amorphous TiSi2O6, one Kr atom, at one cell's lowest site, centred 2.73 Å from the nearest atom of the undisturbed glass, closest contact Kr to O 2.98 Å, at rest / r²SCAN+rVV10 (remark: a learned potential made the glass; bonds of the glass change; counted from a lower form of the glass) / highest harmonic normal-mode frequency of the gas species with the glass network fixed: 130 cm⁻¹ / 2nd largest harmonic wavenumber of the guest species with the host immobilized: 80 cm⁻¹ / 3rd highest harmonic eigenfrequency of the guest with the glass immobilised: 40 cm⁻¹